Computed values

With PBEsol, we obtain for trigonal N1 V6 (P$\bar{3}$1m, #162) (lattice fixed to that of Mn$_{6}$N) a mean nearest-neighbour distance of 1.849 Å and a mean first-shell distance at the V site of 1.849 Å.
Calculations on monoclinic Cd1 Mg1 Pb1 Sn1 Te4 (P2/m, #10) (lattice fixed to that of MgZnPbSnTe$_{4}$) with r2SCAN yield a mean nearest-neighbour distance of 3.033 Å and an average Cd-site bond length (6 nearest neighbors) of 2.995 Å.
Calculations on monoclinic Pd1 Pt2 Sb1 Te1 (P2$_{1}$/m, #11) (lattice fixed to that of PdPt$_{2}$AsTe) with r2SCAN yield a mean nearest-neighbour distance of 2.571 Å and an average Sb-site bond length (7 nearest neighbors) of 2.744 Å.
Calculations on B6P5As (Cm) (+2.25% shear strain between [001] and [010]) with r2SCAN yield a mean nearest-neighbour distance of 1.960 Å, a shortest bond length from B to its first coordination sphere of 1.936 Å and a distance from boron to the furthest atom in its first coordination sphere of 2.055 Å.
Calculations on tetragonal In2 Mg1 (I4/mmm, #139) (+4.5% strain along the [110] axis, no transverse cell relaxation) with PBEsol yield a mean nearest-neighbour distance of 3.150 Å, a shortest bond length from In to its first coordination sphere of 3.150 Å and a distance from indium to the furthest atom in its first coordination sphere of 3.369 Å.
Calculations on hexagonal Ge1 Hf1 Ru1 (P$\bar{6}$m2, #187) (lattice fixed to that of NbRuGe) with r2SCAN yield a mean nearest-neighbour distance of 2.599 Å and an average Hf-site bond length (14 nearest neighbors) of 2.872 Å.
With r2SCAN, we obtain for hexagonal C2 Cu1 Ge1 Mo4 (P$\bar{6}$m2, #187) (lattice fixed to that of Mo$_{4}$AuGeC$_{2}$) a mean nearest-neighbour distance of 2.281 Å and an average Cu-site bond length (12 nearest neighbors) of 2.965 Å.
Calculations on monoclinic Ag2 O6 P1 V1 (C2/m, #12) (+2% (100) biaxial strain, out-of-plane dimension fixed) with HSE06 yield a mean nearest-neighbour distance of 1.713 Å, a shortest bond length from V to its first coordination sphere of 1.605 Å and a distance from vanadium to the furthest atom in its first coordination sphere of 1.675 Å.
Calculations on Ba4Mg4AsP3O2 (Amm2) (-4.5% biaxial strain in the (010) plane, other dimensions held) with HSE06 yield a mean nearest-neighbour distance of 2.479 Å, a shortest bond length from O to its first coordination sphere of 2.126 Å and a distance from oxygen to the furthest atom in its first coordination sphere of 2.126 Å.
Calculations on Ru3Co4Ga (P4/mmm) (on the lattice of Fe3Co4Ga) with PBEsol yield a mean nearest-neighbour distance of 2.418 Å and an average Ru-site bond length (8 nearest neighbors) of 2.446 Å.
Calculations on monoclinic Cr2 N4 Nb1 Ti1 (P2/m, #10) (120° spin spiral) with PBEsol yield a mean nearest-neighbour distance of 2.066 Å.
Calculations on tetragonal Mn2 Pd3 (I4/mmm, #139) (up-up-down magnetic order) with PBEsol yield a mean nearest-neighbour distance of 2.604 Å.
Calculations on orthorhombic Au5 Mo3 (Cmmm, #65) (lattice fixed to that of Cr$_{3}$Au$_{5}$) with r2SCAN (remark: doubtful) yield a mean nearest-neighbour distance of 2.767 Å and an average Mo-site bond length (12 nearest neighbors) of 2.904 Å.
With r2SCAN, we obtain for monoclinic Co1 Ge1 La2 Si1 (Cm, #8) (-2.4% strain along the [100] axis, no transverse cell relaxation) a mean nearest-neighbour distance of 2.609 Å, a shortest bond length from Ge to its first coordination sphere of 2.455 Å and a distance from germanium to the furthest atom in its first coordination sphere of 2.559 Å.
With r2SCAN, we obtain for Pb2Hg2STe3 (P3m1) (on the lattice of Cd2Hg2STe3) a mean nearest-neighbour distance of 2.768 Å and an average Pb-site bond length (4 nearest neighbors) of 2.951 Å.
Calculations on orthorhombic Ag5 Ge1 (Amm2, #38) (lattice fixed to that of Ag$_{5}$Si) with r2SCAN yield a mean nearest-neighbour distance of 2.854 Å and an average Ge-site bond length (12 nearest neighbors) of 2.881 Å.